First-principles data

LAK on r2SCAN geometries gives an O atom (bonded to 1 In, 2 Ga and 1 Zn; 3.18 Å from the defect) at an O vacancy holding one H (charge -1; as H on metal; the missing O was bonded to 1 In and 3 Ga; nearest metals Ga at 2.0 Å, Ga at 2.2 Å, Ga at 2.5 Å, In at 2.5 Å and In at 2.9 Å) in amorphous InGaZnO4 (remark: such values missed their lab check; a learned potential made the glass; metals trap two of the electrons, and in HSE06 such forms are almost never as stable as charge +1) an oxygen-17 quadrupolar coupling C_Q of -1.77 MHz.